Computed values

With HSE06, we obtain for Ag3As11 (space group Cm) (+1% biaxial strain parallel to (001)) (remark: doubtful: a label or description may not fit the structure that was computed) a mean in-plane normal stress in the tension-positive convention of 0.685 GPa.

With SOGGA, we obtain for Pb2SeTe (space group P4/nmm) (ε_biax = +2.4% in the (001) plane, all other strains zero) a mean in-plane normal stress in the tension-positive convention of 2.962 GPa.

With r²SCAN+rVV10, we obtain for lead(II) oxide (space group Pnma) (ε_biax = -3% in the (100) plane, all other strains zero) (remark: doubtful) a mean in-plane normal stress in the tension-positive convention of -3.136 GPa.

Calculations on In2Ga4NP4As (space group P1) (ε_biax = +1% in the (100) plane, all other strains zero) with GFN1-xTB (tight binding) yield a mean in-plane normal stress in the tension-positive convention of 1.564 GPa.